Calculated properties

Calculations on SnTe2 (tin ditelluride) in P2_1/c with TM yield a computed minimum vertical band gap of 0.886 eV.

With HSE06@PBE, we obtain for the magnesium lanthanum lutetium oxide MgLaLuO4 in Aem2 (P = 6 GPa) a computed minimum vertical band gap of 5.921 eV.

Calculations on HfTiSSe3 in Pm (+4.5% shear deformation between [010] and [100]) with N12-SX yield a computed minimum vertical band gap of 0.718 eV.

With evGW0@r²SCAN, we obtain for C6H12S2 in P-1 (P = 1.5 GPa) a computed minimum vertical band gap of 5.085 eV.